Computed values

We ran PBE on WSiC2 in P3m1, no. 156 (+4.5% shear strain between [1-100] and [0001]) and found that its DOS within ~0.2 eV of EF is 0.321 states/eV per atom.
When Zr2CSi in R-3m, no. 166 (at 2 GPa) is calculated with LDA, the DOS within ~0.2 eV of EF is 0.353 states/eV per atom.
We ran PBE on NbRuPb2O6 in P4/mmm, no. 123 (on the lattice of Ba2RuNbO6) and found that its DOS within ~0.2 eV of EF is 0.286 states/eV per atom and its max. atomic spin moment ms is 0.844 Bohr magnetons.
We ran PBEsol on AlAgCoTi in P4mm, no. 99 (-3.6% biaxial strain in the (001) plane) and found that its DOS within ~0.2 eV of EF is 0.834 states/eV per atom, its average vF is 2.642 10⁵ m/s, its strain energy is 15.37 meV atom⁻¹ and its mean in-plane stress (negative in compression) is -5.244 GPa.
We ran LAK on rutile-type IrO2 and found that its DOS within ~0.2 eV of EF is 0.519 states/eV per atom.
When NiLiOS in R3m, no. 160 (at 8 GPa) is calculated with PBE, the DOS within ~0.2 eV of EF is 0.563 states/eV per atom and the average vF is 2.804 10⁵ m/s.
When MoMn5Ir2 in Amm2 (+1.6% biaxial strain in the (010) plane) is calculated with BLYP, the DOS within ~0.2 eV of EF is 1.160 states/eV per atom.
We ran WC on Nb4GeC3 in P-43m, no. 215 and found that its DOS within ~0.2 eV of EF is 0.469 states/eV per atom.
We ran r2SCAN+rVV10 on VZr3C4 in Pm-3m, no. 221 (+2% biaxial strain in the (110) plane) and found that its DOS within ~0.2 eV of EF is 0.334 states/eV per atom.
We ran PBE on SnGe in C2/m, no. 12 (+4.5% biaxial strain in the (010) plane, other dimensions held) and found that its DOS within ~0.2 eV of EF is 0.515 states/eV per atom, its strain energy is 34.41 meV atom⁻¹ and its mean in-plane stress (negative in compression) is 4.303 GPa.
We ran PBE on SnAuPt2 in Fm-3m, no. 225 (on the lattice of Ni2AuSn) and found that its DOS within ~0.2 eV of EF is 0.349 states/eV per atom and its average vF is 10.46 10⁵ m/s.
When Sn5Ge3 in P-43m, no. 215 (+2.4% biaxial strain in the (001) plane) is calculated with LDA (VWN), the DOS within ~0.2 eV of EF is 0.093 states/eV per atom.